Computed values

[a mean-field microkinetic model on rev-vdW-DF2 (worse than guessing on published processes)] thermal atomic layer deposition of PtSi from sequential PtCl2(CO)2 and SiH4 pulses on the silicon-terminated PtSi(011) surface (lattice parameters b < a < c), doses: 10 Pa for 2 s then 100 Pa for 10 s, with 5 s purges (remark: this model missed its lab check; growth from the precursor alone may be false; the model has no sink for the precursor's carbon, so any that stays limits growth; some by-products' volatility is assumed; saturation is unsure, as dense layers rebuild the surface; no growth of PtSi, with solid SiC favoured; that may be false, as this functional puts deposition too far uphill): net growth per cycle of platinum at a deposition temperature of 200 °C = 0.062 atoms/nm², net growth per cycle of silicon at a deposition temperature of 200 °C = 0.062 atoms/nm²